Cs₂PdF₆ [Fm3̄m, No. 225]; r2SCAN (remark: doubtful); hole effective mass m_h* harmonically averaged over directions 6.122 m₀
K3NaAg2SbBi [P1]; HSE06; relative energy vs. the Pm ordering with 48% heteroatomic pairs 0.452 meV/atom
La₃CeCu₂O₈ [Amm2, No. 38]; r2SCAN; spin polarization near E_F 35.21 %; maximum atom-resolved spin moment 0.178 μ_B
PdAuP₂ [P3̄m1, No. 164], at 2 GPa; SevenNet-l3i5 (machine-learned potential); V/N 16.9 A^3/atom
CsAgF6 [R-3]; HSE06; enthalpy of formation -1.29 eV/atom
ordered HfSe₁.₂₅S₀.₇₅ [Pm, No. 6], Pm order with 50% unlike pairs; PET-OMAD-S+D3(BJ) (machine-learned potential); relative energy vs. the Pm ordering with 54% heteroatomic pairs 0.529 meV/atom
CoAu₆ [R3̄m, No. 166]; PET-OMat-S (machine-learned potential); enthalpy of formation 0.09 eV/atom
C₈H₂₀AsLiO₄ [C2/c, No. 15], at 12 GPa; mTASK; magnetic moment per atom 0.06 Bohr magnetons per atom